At the r2SCAN level, VW₃ (111) (space group Fm3̄m, no. 225) (top layer W, then W and W) shows a work function Φ of 4.24 eV.

At the r2SCAN level, ErPdTl (101̄0) (space group P6̄2m, no. 189) (top layer Tl, then Pd) shows a work function Φ of 4.28 eV.

At the r2SCAN level, B₂Rh₅Sc₃ (110) (space group P4/mbm, no. 127) (top layer ScRh₂, then B) shows a work function Φ of 4.27 eV.

At the r²SCAN+rVV10 level, Sb₃Y₅ (0001) (space group P6₃/mcm, no. 193) (top layer Y₃Sb₃, then 2 Y) shows a work function Φ of 3.57 eV.

According to r2SCAN, CoFeGe₂Sr (101) (space group I4̄m2, no. 119) (top layer Ge, then Co) has a work function Φ of 4.53 eV.

At the r2SCAN level, Ga₁₂Ho₄Ni (111) (space group Im3̄m, no. 229) (top layer Ni, then 3 Ga) shows a work function Φ of 4.34 eV.

According to r2SCAN, Al₂Co₃Mn (0001) (space group P3̄m1, no. 164) (top layer half a layer of Co, then Al, Co and Al) has a work function Φ of 4.47 eV.

At the r2SCAN level, MnTe₂ (100) (space group Pnnm, no. 58) (top layer Te, then Mn) shows a work function Φ of 5.27 eV.

According to r2SCAN, Ca₅Si₃ (112) (space group I4/mcm, no. 140) (top layer half a layer of Ca, then Ca) has a work function Φ of 2.26 eV.

According to r2SCAN, B₄Ru₄Y (110) (space group I4₁/acd, no. 142) (top layer RuB, then B) has a work function Φ of 4.87 eV.

According to r2SCAN, CoLa₄Mg (100) (space group F4̄3m, no. 216) (top layer half a layer of Mg, then 2 Co) has a work function Φ of 3.18 eV.

According to r2SCAN, C₃Eu₄I₃LiN₆ (101̄0) (space group P6₃/mmc, no. 194) (top layer I, then 2 Eu) has a work function Φ of 2.03 eV.

According to r2SCAN, the (10-11) surface of NiGaV3Se8 (space group R3m) (ending in V over 3 Se) has a work function Φ of 4.51 eV.

According to r2SCAN, cubic Cu₃N (100) (top layer half a layer of Cu, then Cu₂N) has a work function Φ of 3.53 eV. Measurements on Cu3N (Pm-3m) find a work function of 5.06 eV.

At the r2SCAN level, NTiV₂ (101) (space group P4/nmm, no. 129) (top layer TiV, then N) shows a work function Φ of 3.65 eV.

At the r2SCAN level, BiGaNi₂Zr₂ (001) (space group I4̄2d, no. 122) (top layer 2 Ni, then Zr) shows a work function Φ of 3.83 eV.

At the r²SCAN+rVV10 level, the (10-10) surface of Ba3ScTe5 (space group P63/mcm) (ending in Ba over Te) shows a work function Φ of 2.47 eV.

According to r2SCAN, Al₅V₆Zn (123) (space group Immm, no. 71) (top layer Al5V6Zn, then Al5V6Zn) has a work function Φ of 4.62 eV.

At the r²SCAN+rVV10 level, NaCl-type BiSc (100) (top layer BiSc, then BiSc) shows a work function Φ of 4.18 eV.

According to r2SCAN, Ba₆Ge₅N₂ (011) (space group Pmmn, no. 59) (top layer half a layer of Ba, then Ge) has a work function Φ of 2.71 eV.

According to r2SCAN, In₈IrY₂ (113) (space group P4/mmm, no. 123) (top layer 2 In, then YIn) has a work function Φ of 4.13 eV.

At the r2SCAN level, Co₃Pt₅ (100) (space group P4/mmm, no. 123) (top layer CoPt₃, then Co₂Pt₂) shows a work function Φ of 4.73 eV.

At the r2SCAN level, FeNb₃S₆ (101̄0) (space group P6₃22, no. 182) (top layer Nb₂S₄, then FeNb₂S₄) shows a work function Φ of 4.37 eV.

At the r2SCAN level, IrMnZr (001) (space group Imma, no. 74) (top layer 2 Mn, then Zr) shows a work function Φ of 3.82 eV.